Simulation summary

HSE06 predicts that an O3≡Si• dangling bond near the SiO₂/Si₀.₅Ge₀.₅(001) interface, with the Si₀.₅Ge₀.₅ pseudomorphically strained to Si (3.6 Å into the amorphous SiO2 from interface 2, total charge 0, reaction: Si-H + NH3 → Si-NH2 + H2) (remark: one path at one site in one model; an end point may not be fully relaxed; not checked against measurements) has a transition-state energy E_TS referenced to the isolated neutral passivated dangling bond and NH₃(g) of 1.61 eV. r2SCAN+rVV10 gives a Si dangling bond backed by two C and one N near the nitrided SiO₂/4H-SiC(11-20) interface (0.6 Å into the 4H-SiC from interface 1, total charge 0, reaction: Si-H + NH3 → Si-NH2 + H2) (remark: one path at one site in one model; the bonds that change differ from those named; not checked against measurements) a transition-state energy E_TS referenced to the isolated neutral passivated dangling bond and NH₃(g) of 1.29 eV. RPBE predicts that a Si dangling bond (backed by three Si) near the interface of Al2O3 on Si(001) (0.9 Å into the Si from interface 1, the upper (001) face of Si against Al2O3, total charge 0, reaction: Si-H + NH3 → Si-NH2 + H2) (remark: one path at one site in one model; an end point may not be fully relaxed; more than one step, with one saddle converged; not checked against measurements) has a transition-state energy E_TS referenced to the isolated neutral passivated dangling bond and NH₃(g) of 2.49 eV.